First-principles data

With r2SCAN+SOC, we obtain for Sb2Se3 (Fdd2) (remark: The undoped crystal's own electrons and holes change the coefficient by 10 μV/K or more up to 10¹⁸ per cm³ at 300 K, up to 10¹⁹ at 600 K and up to 10²⁰ at 900 K, and the second set's often at heavier doping and lower temperature too. Those values, of which some even have their sign reversed, hang on the gap, and on giving electrons and holes the same relaxation time. r2SCAN usually makes a gap too narrow. HSE06 gives these bands a gap of 0.39 eV) a thermopower S (undoped, T = 300 K) of -24 uV/K, a thermopower S (undoped, T = 600 K) of -17 uV/K and a thermopower S (undoped, T = 900 K) of -31 uV/K. With HSE06+SOC, we obtain for Ca3SnH2 (Cmcm) an intrinsic Seebeck coefficient along the a axis at 300 K of 616 uV/K, an intrinsic Seebeck coefficient along the a axis at 600 K of 278 uV/K, an intrinsic Seebeck coefficient along the a axis at 900 K of 111 uV/K, a thermoelectric power of the undoped crystal parallel to the b axis at 300 K of -520 uV/K, a thermoelectric power of the undoped crystal parallel to the b axis at 600 K of -297 uV/K and a thermoelectric power of the undoped crystal parallel to the b axis at 900 K of -200 uV/K. Calculations on BiScS3 (P21/m) with r2SCAN+SOC (remark: The undoped crystal's own electrons and holes change the coefficient by 10 μV/K or more up to 10¹⁸ per cm³ at 900 K, and the second set's often at heavier doping and lower temperature too. Those values hang on the gap, and on giving electrons and holes the same relaxation time. r2SCAN usually makes a gap too narrow. HSE06 gives these bands a gap of 1.39 eV) yield a Seebeck coefficient α (undoped, direction of maximum σ, T = 600 K) of 69 uV/K, a Seebeck coefficient α (undoped, direction of maximum σ, T = 900 K) of 4 uV/K, an undoped Seebeck coefficient along the second-best conducting direction at 600 K of -261 uV/K, an undoped Seebeck coefficient along the second-best conducting direction at 900 K of -151 uV/K, a Seebeck coeff. (intrinsic, 3rd most conductive direction, 600 K) of 962 uV/K and a Seebeck coeff. (intrinsic, 3rd most conductive direction, 900 K) of 701 uV/K. Calculations on Ta2NiSe7 (C2/m) with HSE06+SOC yield a Seebeck coefficient α (undoped, direction of maximum σ, T = 300 K) of -22 uV/K, a Seebeck coefficient α (undoped, direction of maximum σ, T = 600 K) of -26 uV/K, a Seebeck coefficient α (undoped, direction of maximum σ, T = 900 K) of -28 uV/K, an undoped Seebeck coefficient along the second-best conducting direction at 300 K of 24 uV/K, an undoped Seebeck coefficient along the second-best conducting direction at 600 K of 51 uV/K and an undoped Seebeck coefficient along the second-best conducting direction at 900 K of 78 uV/K. Calculations on Sc2Te3 (C2/m) with r2SCAN+SOC (remark: The undoped crystal's own electrons and holes change the coefficient by 10 μV/K or more up to 10¹⁹ per cm³ at 300 K, up to 10²⁰ at 600 K and up to 10²⁰ at 900 K, and the second set's often at heavier doping and lower temperature too. Those values, of which some even have their sign reversed, hang on the overlap, and on giving electrons and holes the same relaxation time. r2SCAN can close a real gap. HSE06 gives these bands a gap of 0.22 eV) yield a Seebeck coefficient α (undoped, direction of maximum σ, T = 300 K) of -21 uV/K, a Seebeck coefficient α (undoped, direction of maximum σ, T = 600 K) of -22 uV/K, a Seebeck coefficient α (undoped, direction of maximum σ, T = 900 K) of -19 uV/K, an undoped Seebeck coefficient along the second-best conducting direction at 300 K of -26 uV/K, an undoped Seebeck coefficient along the second-best conducting direction at 600 K of -13 uV/K and an undoped Seebeck coefficient along the second-best conducting direction at 900 K of -5 uV/K. Calculations on alpha-Na2S2 with r2SCAN+SOC (remark: The undoped crystal's own electrons and holes change the coefficient by 10 μV/K or more up to 10¹⁸ per cm³ at 900 K, and the second set's often at heavier doping and lower temperature too. Those values hang on the gap, and on giving electrons and holes the same relaxation time. r2SCAN usually makes a gap too narrow. HSE06 gives these bands a gap of 1.89 eV) yield a thermopower S (undoped, T = 600 K) of -631 uV/K and a thermopower S (undoped, T = 900 K) of -472 uV/K. Calculations on GaGeSe (R-3m) with r2SCAN+SOC (remark: The undoped crystal's own electrons and holes change the coefficient by 10 μV/K or more up to 10¹⁸ per cm³ at 900 K, and the second set's often at heavier doping and lower temperature too. Those values hang on the gap, and on giving electrons and holes the same relaxation time. r2SCAN usually makes a gap too narrow. HSE06 gives these bands a gap of 0.98 eV) yield a thermopower S (undoped, T = 600 K) of -260 uV/K and a thermopower S (undoped, T = 900 K) of -193 uV/K. With r2SCAN+SOC, we obtain for GaAl4P5 (Imm2) an intrinsic Seebeck coefficient along the a axis at 900 K of -203 uV/K, a thermoelectric power of the undoped crystal parallel to the b axis at 900 K of -310 uV/K and an undoped thermopower at 900 K with ∇T along c of -278 uV/K. With r2SCAN+SOC, we obtain for TlLuS2 (R-3m) an intrinsic Seebeck coefficient along the a axis at 900 K of 5 uV/K and an undoped thermopower at 900 K with ∇T along c of 430 uV/K. Calculations on Ag2In2GeSe6 (Cc) with HSE06+SOC yield a thermopower S (undoped, T = 900 K) of -630 uV/K. With r2SCAN+SOC, we obtain for Ca3AlAs3 (Pnma) (remark: The undoped crystal's own electrons and holes change the coefficient by 10 μV/K or more up to 10¹⁸ per cm³ at 900 K, and the second set's often at heavier doping and lower temperature too. Those values hang on the gap, and on giving electrons and holes the same relaxation time. r2SCAN usually makes a gap too narrow. HSE06 gives these bands a gap of 1.26 eV) an intrinsic Seebeck coefficient along the a axis at 600 K of -353 uV/K, an intrinsic Seebeck coefficient along the a axis at 900 K of -316 uV/K, a thermoelectric power of the undoped crystal parallel to the b axis at 600 K of -604 uV/K, a thermoelectric power of the undoped crystal parallel to the b axis at 900 K of -473 uV/K, an undoped thermopower at 600 K with ∇T along c of 150 uV/K and an undoped thermopower at 900 K with ∇T along c of -24 uV/K. Calculations on LiLaGe2 (Pnma) with HSE06+SOC yield an undoped thermopower at 300 K with ∇T along c of 7 uV/K, an undoped thermopower at 600 K with ∇T along c of 13 uV/K and an undoped thermopower at 900 K with ∇T along c of 11 uV/K.